Simulation summary

formula; space group; functional; result
cubic manganese gold antimonide (MnAuSb); F-43m, #216; r²SCAN; density of states at the Fermi energy including spin-orbit interaction 0.34 per eV per atom
tetragonal Ta-Mn-Ni compound TaMnNi14; P4/mmm, #123; r²SCAN; "density of states at the Fermi energy including spin-orbit interaction 1.10 per eV per atom; E_coh (SOC) 4.76 eV/atom"
tetragonal Pt-In compound PtIn5; I4/mcm, #140; r²SCAN; density of states at the Fermi energy including spin-orbit interaction 0.18 per eV per atom
Mg2NiPt; Fm-3m; r²SCAN; "density of states at the Fermi energy including spin-orbit interaction 0.34 per eV per atom; E_coh (SOC) 3.79 eV/atom"
tetragonal In-Sn compound InSn3; I4/mmm, #139; r²SCAN; density of states at the Fermi energy including spin-orbit interaction 0.43 per eV per atom
tetragonal barium palladium tin germanide (Ba2Pd4Sn3Ge); P-4m2, #115; r²SCAN; density of states at the Fermi energy including spin-orbit interaction 0.54 per eV per atom
Ti5TaPt2; P-4m2; r²SCAN; "density of states at the Fermi energy including spin-orbit interaction 0.72 per eV per atom; E_coh (SOC) 5.81 eV/atom"
rhombohedral Sr-Pd-Al-Sn compound SrPd4AlSn2; R-3m, #166; r²SCAN; density of states at the Fermi energy including spin-orbit interaction 0.42 per eV per atom